- Y5P4Sb in R-3m, rhombohedral, biaxially strained by -4.5% in the (10-10) plane: DFT (PBEsol) mean atomic volume 21.9 A^3/atom